Formula, Space group, Theory, Net magnetic moment [μB per atom]
Cs3AgSe2, R-3c, r²SCAN+rVV10, 0.00
ScCu2YTe4, P2/m, HSE06, 0.00
Rb3Br2Cl, P4/mmm, r²SCAN+rVV10, 0.00
AlZr3N, Pm-3m, r²SCAN+rVV10, 0.00
TiGeSi, Cmcm, r²SCAN+rVV10, 0.00
AgLi3, Fm-3m, r2SCAN, 0.00
SrCsI3, Cmcm, r2SCAN, 0.00
olivine-type Mg2GeSe4, -, r²SCAN+rVV10, 0.00
Zn4Y8Ba5O21, I4/m, r2SCAN, 0.00
LiB6, Pm-3m, r2SCAN, 0.00
OsZrP, P-62m, r2SCAN, 0.00
Sc6Bi17SbO36, P1, HSEsol, 0.00